CaMnF5 (P21/c) was studied in r2SCAN+U, where its ΔEf equals -3.41 eV/atom.
monoclinic K3Nd3P4S16 (C2/c, No. 15) was studied in r2SCAN+rVV10, where its ΔEf equals -1.27 eV/atom.
Within r2SCAN+rVV10, LaAlTe3 (C2/m) is found to have a ΔEf of -1.14 eV/atom.
Within r2SCAN+U, monoclinic Li3Mn3CrO8 (C2/m, No. 12) is found to have a ΔEf of -2.12 eV/atom.
monoclinic Na3HBrCl (P21/m, No. 11) was studied in r2SCAN+rVV10, where its ΔEf equals -1.32 eV/atom.
Within DFT-r2SCAN, cubic YRh4Sn (F-43m, No. 216) is found to have a ΔEf of -0.49 eV/atom.
Within DFT-r2SCAN, tetragonal ZrTiSb (I4/mmm, No. 139) is found to have a ΔEf of -0.73 eV/atom.
Within r2SCAN+U, trigonal KPbCrF6 (P-31c, No. 163) is found to have a ΔEf of -2.89 eV/atom.
Within r2SCAN+rVV10, monoclinic TlSrPO4 (P21/m, No. 11) is found to have a ΔEf of -2.56 eV/atom.
Within DFT-r2SCAN, monoclinic SrLa2IrO6 (P21/c, No. 14) is found to have a ΔEf of -2.70 eV/atom.
triclinic AuSb2Xe2F12 (P-1, No. 2) was studied in r2SCAN+rVV10, where its ΔEf equals -1.96 eV/atom.
trigonal YMgPt2Ga2 (P-3m1, No. 164) was studied in DFT-r2SCAN, where its ΔEf equals -0.98 eV/atom.